Simulation summary

PBEsol ΔSCF on r2SCAN+rVV10 geometries predicts that a surface Rh atom (bonded to 9 Rh, and to C and Ni of the adsorbate; 0.2 Å above the adsorbate-free surface's top heavy atom; one of 2 alike) beside the adsorbed product of the step Ni(CO)4 → Ni(CO)3* + CO* on clean Rh(111) (surface coverage 1.01 nm⁻²) (remark: its lab check passed, but had no case like this; the product may have lower forms) has a Rh 3d5/2 binding energy (referenced to the Fermi level, calibrated to one measured line) of 307.39 eV and a XPS chemical shift of Rh 3d5/2 from the substrate component of 0.17 eV.